Within HSE06-D3(BJ)//r²SCAN+rVV10 with a ωB97M-V cluster correction, the etch step (*O)3Si(CH3) + HF(g) + NH3(g) → (*O)3SiF + CH4(g) + NH3(g) (HF replacing CH3, with NH3 as the proton's relay) on amorphous SiO2 surface bearing 4.1 Si-CH3 groups per square nanometer (initial coordination shell of the reacting Si: 3 O at 1.61, 1.64 and 1.66 Å plus 1 C at 1.84 Å, scissile bond 1.84 Å, supercell area 1.45 nm²) (remark: not checked against measurements; may include the release of crowding strain; one patch of a glass that a learned potential made; one site of one small amorphous model) is found to have a reaction energy from separated reactants to separated products of -1.62 eV, a reaction energy before product desorption (relative to isolated reactants) of -1.93 eV and a combined desorption energy of the two volatile products of 0.32 eV.
The reaction H(g) + CH3* → CH4(g) (abstraction by a radical) at a surface C atom at a step's edge on otherwise H-covered 4H-SiC(0001) with bilayer steps (a neighbouring C bears H, 2.62 nm² cell) was studied in rev-vdW-DF2//r²SCAN+rVV10 (remark: not checked against measurements), where its reaction energy from separated reactants to separated products equals -1.43 eV.